[r²SCAN+rVV10] restructured amorphous Si3N4 surface bearing NH2 and NH following uptake of 0.9 HF per nm², 1.16 nm² supercell (remark: a rebuilt layer, which a real surface needn't reach; one patch of a glass that a learned potential made): average Bader charge, before surface modification, on surface Si atoms that receive 1 added F = 3.19 e, average Bader charge on surface Si atoms with 1 added F, after surface modification = 3.25 e, mean d(Si–N) of intact back bonds, pre-modification, surface Si receiving 1 added F = 1.744 Å, final mean length of surviving Si–N back bonds at surface Si coordinated by 1 added F = 1.733 Å